When Nb₂Ta₆Sc (Immm, #71) is calculated with r2SCAN, the D(E) averaged from about 0.4 eV below to about 0.4 eV above EF is 1.319 states/eV per atom and the energy relative to the composition-weighted average of ScNb₈ and ScTa₈ in their I4/mmm forms is 7.217 meV per atom.
We ran LDA on a Sb_Au (q = 0) center in Ga₂Au₂Sb (P6₃/mmc, #194) (simulation box of 30 atoms) and found that its D(E) averaged from about 0.4 eV below to about 0.4 eV above EF is 0.353 states/eV per atom.
We ran PBEsol on a Bᵢ (q = 0) center in Bi₃Ba₇O₂ (I4/mmm, #139) (simulation box of 24 atoms) (remark: doubtful: the average over energy may be far from the value at the Fermi level itself, and can even change the other way) and found that its D(E) averaged from about 0.4 eV below to about 0.4 eV above EF is 0.316 states/eV per atom.
When RhMg₂ (C2/m, #12) is calculated with PBEsol, the D(E) averaged from about 0.4 eV below to about 0.4 eV above EF is 0.339 states/eV per atom.
We ran HSE06 on a neutral C vacancy (site 1 of 2) in TiTaC (R3m) (24-atom cell) and found that its D(E) averaged from about 0.4 eV below to about 0.4 eV above EF is 0.426 states/eV per atom.
When a neutral Ta vacancy (14-fold site) in Ta3Cu2 (I4/mmm) (25-atom cell) is calculated with HSE06, the D(E) averaged from about 0.4 eV below to about 0.4 eV above EF is 0.444 states/eV per atom.
When Ti5Zn2Ga5 (C2/m) is calculated with PBEsol, the D(E) averaged from about 0.4 eV below to about 0.4 eV above EF is 0.612 states/eV per atom.
When a Pt_V center in normal spinel V₂ZnO₄ (substituted fraction x = 1/8) is calculated with PBEsol (remark: not the ground state), the D(E) averaged from about 0.4 eV below to about 0.4 eV above EF is 0.611 states/eV per atom, the electron spin polarization in an energy window around EF is 59.23 %, the net μ_spin per cell is 13.39 Bohr magnetons and the largest atomic spin magnetic moment is 1.556 Bohr magnetons.
We ran vdW-DF2 on a Ge_In center in Hf₄In₂ScN₇ (C2/m, #12) (substituted fraction x = 1/4) and found that its D(E) averaged from about 0.4 eV below to about 0.4 eV above EF is 0.185 states/eV per atom.
We ran HSE06 on a Mg_In center (8-fold site) in In₃Zn₈La₃ (C2/m, #12) (substituted fraction x = 1/6) and found that its D(E) averaged from about 0.4 eV below to about 0.4 eV above EF is 0.409 states/eV per atom.
We ran BEEF-vdW on CuAgCo₆ (C2/m, #12) and found that its D(E) averaged from about 0.4 eV below to about 0.4 eV above EF is 1.169 states/eV per atom, its electron spin polarization in an energy window around EF is -74.76 % and its largest atomic spin magnetic moment is 1.703 Bohr magnetons.
We ran r²SCAN+D3(BJ)-ATM on a neutral O interstitial in Ti5Al2C2N (R-3m) (40-atom cell) and found that its D(E) averaged from about 0.4 eV below to about 0.4 eV above EF is 0.358 states/eV per atom.